Computed values

| Formula | Space group | Case | Functional | Remark | Result |
|---|---|---|---|---|---|
| Ni$_{2}$Al$_{3}$ | P$\bar{3}$m1 | Y impurity, rich limits set by the pure elements or spontaneous vacancies, ignoring other compounds | r²SCAN | this method missed its lab check; this route is in doubt | Ni-rich equilibrium activation enthalpy of diffusion via V_Ni, with its most stable site as the zero of energy 6.34 eV; equilibrium activation energy for diffusion by the Al vacancy mechanism, relative to its most stable site (Ni-rich limit) 2.63 eV; equilibrium activation energy for diffusion by the Ni vacancy mechanism, relative to its most stable site (Al-rich limit) 2.13 eV; Al-rich equilibrium activation enthalpy of diffusion via V_Al, with its most stable site as the zero of energy 3.75 eV |
| NiSi$_{2}$ (nickel disilicide) | Fm$\bar{3}$m | Sc impurity, rich limits set by the pure elements or spontaneous vacancies, ignoring other compounds | PBEsol on r²SCAN geometries | the same calculation in r2SCAN missed its lab check; this route is in doubt | Ni-rich equilibrium activation enthalpy of diffusion via V_Ni, with its most stable site as the zero of energy 8.13 eV; equilibrium activation energy for diffusion by the Ni vacancy mechanism, relative to its most stable site (Si-rich limit) 4.74 eV |
| Ni$_{3}$Si (trinickel silicide) | Pm$\bar{3}$m | Ta impurity, rich limits set by the pure elements or spontaneous vacancies, ignoring other compounds | RPBE on r²SCAN geometries | the same calculation in r2SCAN missed its lab check; this route is in doubt | Ni-rich equilibrium activation enthalpy of diffusion via V_Ni, with its most stable site as the zero of energy 4.01 eV; equilibrium activation energy for diffusion by the Ni vacancy mechanism, relative to its most stable site (Si-rich limit) 1.46 eV |